First-principles data

crystal	symmetry	system	theory	remark	result
RuPt14Pd	P4/mmm	neutral Pt vacancy (site 2 of 5), 32-atom cell	HSE06	-	electronic density of states near the Fermi level (within about 0.4 eV) 1.103 states/eV per atom
FeZr$_{2}$Sc	Pnma	-	AM05	-	electronic density of states near the Fermi level (within about 0.4 eV) 1.128 states/eV per atom
AuIr$_{3}$Y$_{4}$	P4/mmm	tantalum-for-yttrium substitution (13-fold site), dopant: Ta, 25%	MS2	-	electronic density of states near the Fermi level (within about 0.4 eV) 0.615 states/eV per atom
CuPdAsO	P4/nmm	neutral arsenic-on-copper antisite, supercell of 32 atoms	r2SCAN-L	-	electronic density of states near the Fermi level (within about 0.4 eV) 0.586 states/eV per atom
AgCu19	P-1	neutral Cu vacancy (site 9 of 10), 40-atom cell	r2SCAN+SOC	-	electronic density of states near the Fermi level (within about 0.4 eV) 0.287 states/eV per atom
Ni$_{5}$Mn	Fmmm	-	r2SCAN+rVV10	doubtful	electronic density of states near the Fermi level (within about 0.4 eV) 1.018 states/eV per atom; spin polarisation in the vicinity of the Fermi level -66.13 %; highest spin magnetic moment among all atomic sites 3.654 Bohr magnetons
NbTaIn$_{2}$N$_{4}$	P$\bar{6}$m2	-	rev-vdW-DF2	-	electronic density of states near the Fermi level (within about 0.4 eV) 0.088 states/eV per atom
AlTi$_{2}$	Pnma	-	HSE06	-	electronic density of states near the Fermi level (within about 0.4 eV) 0.523 states/eV per atom